Calculated properties

Compound  Space group  System  Theory  Result
Zr6CoAs2  P31m, trigonal  -  r2SCAN  unit-cell parameter a 7.509 Å; unit-cell edge length c 3.568 Å
Ta3Ru4Al  R-3m, rhombohedral  manganese-for-tantalum substitution (8-fold site), 1/12 substitution  r2SCAN  unit-cell parameter a 4.385 Å; unit-cell edge length c 21.60 Å; average distance from the impurity site to the 8 nearest atoms 2.713 Å; change in average atomic volume -0.655 %